DFT results

Compound; Space group; System; Theory; Remark; Seebeck coefficient at 900 K and a carrier concentration of 1e+18 cm⁻³ [μV K⁻¹]; Seebeck coefficient at 900 K and a carrier concentration of 1e+19 cm⁻³ [μV K⁻¹]; Seebeck coefficient at 900 K and a carrier concentration of 1e+20 cm⁻³ [μV K⁻¹]; Seebeck coefficient at 900 K and a carrier concentration of 1e+21 cm⁻³ [μV K⁻¹]
KCd(NO2)3; R3; electrons; r2SCAN+SOC; The electrons are so heavy that they may hop rather than move in bands, which the calculation assumes; -884; -686; -488; -288